Calculations on YCoRuSi₂ (yttrium cobalt ruthenium silicide) (I4̄m2) with DFT-r2SCAN yield a density of 6.52 g/cm³, an energy above competing phases of 5 meV/atom, a cohesive energy of 5.76 eV/atom and a states at Fermi level of 0.37 per eV per atom.
With rev-vdW-DF2, we obtain for GeI₆Pt (R3) a density of 6.04 g/cm³.
Calculations on Sr₃MnTa₂O₉ (strontium manganese tantalum oxide) (P3̄m1) with r2SCAN+U+rVV10 yield a density of 6.92 g/cm³ and an energy above competing phases of -19 meV/atom.
Calculations on Nd2O3 (P4/mbm) with DFT-r2SCAN yield a density of 7.74 g/cm³ and an energy above competing phases of 329 meV/atom. In experiments on Nd2O3 (hexagonal, P-3m1), the density is 7.24 g/cm³ (298 K).